Task: estimate the LAK result for TaBa₃N₃ (space group Cmcm) (remark: doubtful: it includes the strain energy of another functional's geometry).
Answer: formation energy per atom -0.97 eV atom⁻¹

Task: estimate the PET-OMat-S (machine-learned potential) result for Cu₆Ni₄RuCo (space group Cm).
Answer: G_VRH 69.39 GPa, isotropic Young's modulus in the Voigt–Reuss–Hill (VRH) scheme 182.8 GPa, maximum zone-centre vibrational frequency of the computational cell 277.3 cm-1, E_mix (ref. RuNi₂Cu₃ and CoNi₂Cu₃, both Pm) 6.098 meV/atom, Poisson's ratio (Voigt–Reuss–Hill average) 0.317 and speed of sound (longitudinal, polycrystalline) 5.278 km s⁻¹

Q: What does GGA-PBEsol give for a neutral O-site vacancy (3-fold site) in H₈CdCuO₄Cl₄ (space group P1̄) (36-atom cell)?
A: The net spin magnetization integrated over the cell is 2 μ_B and the max. atomic spin moment ms is 0.583 μ_B.

Task: estimate the GGA-PBEsol result for RuCo4Ni (space group Amm2).
Answer: magnetic moment per atom 1.03 μB/atom

Q: What does r²SCAN give for Fe₃Al (triiron aluminide) (space group P6₃/mmc)?
A: The magnetic moment per atom is 1.83 μB/atom.
In experiments on Fe3Al (Fm-3m), the saturation moment per atom is 1.3 μB.

Q: What does LDA give for NbPd5Ag2 (space group Fmmm)?
A: The density of states within about 0.4 eV of the Fermi energy is 0.493 states/eV per atom.

Task: estimate the r²SCAN result for a neutral Sr-site vacancy in BiAlSr₂O₆ (space group I4/m) (30-atom cell).
Answer: calculated width of the largest electronic gap close to EF 3.184 eV and calculated energy of the lowest unoccupied state relative to the highest occupied state 0.000 eV

Task: estimate the GGA-PBEsol result for a Ga-on-Ni substitution in NiMg₄O₅ (space group C2/m) (1 in 5).
Answer: net spin magnetization integrated over the cell 7 μ_B and max. atomic spin moment ms 1.442 μ_B

Task: estimate the LDA result for SnTiHfS₆ (space group Cm).
Answer: calculated band gap 0.21 eV

Q: What does r²SCAN give for SnIn₂AgCu₂ (space group P4̄m2)?
A: The lattice parameter a is 4.430 Å, the lattice constant c is 6.123 Å, the mass density is 8.062 g cm⁻³, the average nearest-neighbour interatomic distance is 2.689 Å and the average distance between Cu and its 8 nearest neighbours is 2.692 Å.

Q: What does HSE give for WScN₃ (010) (space group P2₁/m) (3.5 Å film)?
A: The average nearest-neighbour interatomic distance is 1.842 Å, the film thickness (nucleus to nucleus) is 2.136 Å and the minimum atomic pair distance r_min is 1.740 Å.

Task: estimate the r²SCAN result for neutral Fe on the Ir site in IrFe₃ (space group Fm3̄m) (32-atom cell).
Answer: density of states within about 0.4 eV of the Fermi energy 0.499 states/eV per atom, electron spin polarization in an energy window around EF -33.31 %, net spin magnetization integrated over the cell 77.38 μ_B and max. atomic spin moment ms 3.064 μ_B